Computed values

LDA run on CuAu-ordered Ga0.5Al0.5As (remark: doubtful: it includes the strain energy of another functional's geometry) finished: energy difference ΔE with respect to the R3m ordered configuration = 0.916 meV/atom
GGA-PBE run on ordered In0.5Al0.5P (F-43m, cubic) (remark: doubtful: it includes the strain energy of another functional's geometry) finished: energy difference ΔE with respect to the R3m ordered configuration = -0.023 meV/atom
GGA-PBEsol run on CuAu-ordered In0.5Ga0.5Sb (P-4m2, tetragonal) finished: energy difference ΔE with respect to the R3m ordered configuration = -6.073 meV/atom
revPBE+D3(BJ) run on Al2NP (Ima2, orthorhombic) (remark: doubtful: it includes the strain energy of another functional's geometry) finished: energy difference ΔE with respect to the R3m ordered configuration = -29.58 meV/atom